| Crystal | Case | Functional | Length of the new W-O bond in the product [Å] | Length of the new H-O bond in the product [Å] |
|---|---|---|---|---|
| α-cristobalite SiO₂(101) with 4.9 Q3 silanols (single Si-OH) per nm² | reaction O-WCl4* + H2O → O-WCl3(OH)* + HCl (co-reactant's ligand exchange; following O-H* + WCl5 → O-WCl4* + HCl; the grafted W is bonded to one O and one OH of the surface), cell cross-section 1.63 nm² parallel to the surface | r²SCAN+rVV10 | 1.93 | 0.97 |